Simulation summary

At the SCAN level, monoclinic BaSrLaTaO6 in Cm (remark: doubtful) shows a conduction-band effective mass of 0.88 m_e.
According to vdW-DF2, tetragonal TiRhPtZn(100) surface in I-4m2 (10.0 Å film) has a D(E) averaged from about 0.2 eV below to about 0.2 eV above E_F of 0.777 states/eV per atom.
According to PBEsol+SOC, CsCl-type CoAl has a D(E) averaged from about 0.4 eV below to about 0.4 eV above E_F of 0.496 states/eV per atom.
According to PBEsol+D3(BJ), a (100) surface slab of Mg3Si2 (about 8 Å thick, with In for the outermost Mg) has a D(E) averaged from about 0.2 eV below to about 0.2 eV above E_F of 0.347 states/eV per atom.
At the HSE06 level, the (010) surface of Ru2Co3Ni2 in Cm (3.6 Å film) shows a theoretical band gap E_g of 0.00 eV.
According to HISS, NaCl-type NpN(001) surface (9.6 Å film) (remark: doubtful: this k-mesh is coarse for a metal) has a WF of 2.16 eV.
According to HSE06, a (001) film of Mg2Pd2Ga3 (about 12 Å thick (on the ordered crystal's own axes), with Zn for the outermost Ga) (remark: doubtful) has a D(E) averaged from about 0.2 eV below to about 0.2 eV above E_F of 0.268 states/eV per atom.
At the r²SCAN level, the point defect In(Sn) (site 3 of 3) in monoclinic Sn5Se6 in C2/m (5% In) shows a D(E) averaged from about 0.4 eV below to about 0.4 eV above E_F of 0.368 states/eV per atom.
According to HSE06, orthorhombic CsCuCdSe2 in Cmme has a theoretical band gap E_g of 2.70 eV.
According to HSE12s, orthorhombic Sc3CoAg2(010) surface in Cmmm (6.8 Å film) (remark: doubtful: it includes the strain energy of another functional's geometry) has a surface energy σ of 1.45 J/m2.
At the rVV10 level, Se substituting for S (site 2 of 3) in HfSnS3Te in P3m1 (1 in 12) (remark: doubtful) shows a D(E) averaged from about 0.4 eV below to about 0.4 eV above E_F of 0.382 states/eV per atom.
According to HSE06, a neutral Te vacancy in LiLuTe2 in P-3m1 (36-atom cell, from the pure elements) (remark: doubtful: it includes the strain energy of another functional's geometry) has an energy of formation of 4.41 eV.
According to r²SCAN, TaMoCo5Pt in Amm2 has a D(E) averaged from about 0.4 eV below to about 0.4 eV above E_F of 0.647 states/eV per atom, a degree of spin polarisation around E_F of -13.63 % and a highest spin magnetic moment among all atomic sites of 1.173 μB.
At the mBEEF level, monoclinic Zr4C2O in C2/m (remark: doubtful: it includes the strain energy of another functional's geometry) shows an E_form of -1.42 eV/atom.
At the r²SCAN level, the (001) surface of IrInO4 in P2/c (10.6 Å film) shows an avg. NN distance r_NN of 1.943 Å, a slab thickness d between the centres of the outermost atoms of 9.746 Å and a minimum nearest-neighbour distance of 1.808 Å.
At the r²SCAN+D3(BJ)-ATM level, the point defect Zr(Hf) in tetragonal ordered Hf0.5Ti0.5In0.5Al0.5 in P4mm (1 in 8) shows a substitutional energy of -0.24 eV.
At the HSE06 level, the neutral point defect V(Zn) in orthorhombic Ba4Au3Zn in Pmm2 (32-atom cell) shows a D(E) averaged from about 0.4 eV below to about 0.4 eV above E_F of 0.663 states/eV per atom.
At the MACE-MPA-0 (machine-learned potential) level, MgAc2O4 in I4/mmm shows an E_form of -3.26 eV/atom.
At the PBEsol level, the (110) surface of Mg3IrAu2 in P4/mmm (6.6 Å film) (remark: doubtful) shows a D(E) averaged from about 0.2 eV below to about 0.2 eV above E_F of 0.398 states/eV per atom.
According to TM, monoclinic ordered CdS0.75Te0.25 in Cm has a threshold energy for strong absorption (10 per micrometer) of 2.657 eV, a 589 nm reflectivity of 22.62 %, a real refractive index (589 nm) of 2.782, an extinction coefficient at 589 nm of 0.280, a real refractive index (193 nm) of 1.952 and an extinction coefficient at 193 nm of 1.613.
At the SCAN+rVV10 level, trigonal ScAgTe2 in P-3m1 shows a cell volume per atom of 25.8 Å3/atom.
According to r²SCAN+rVV10, the (111) surface of Sc6Ga2N in Fm-3m (20.1 Å film) has a D(E) averaged from about 0.2 eV below to about 0.2 eV above E_F of 0.939 states/eV per atom.
According to PBEsol, the point defect Lu(Y) in tetragonal Y2IrPdC in P4/mmm (1 in 12) has a substitutional energy of 0.03 eV.
At the vdW-DF2 level, orthorhombic SrGaSb(110) surface in Pnma (8.3 Å film) shows a D(E) averaged from about 0.2 eV below to about 0.2 eV above E_F of 0.213 states/eV per atom.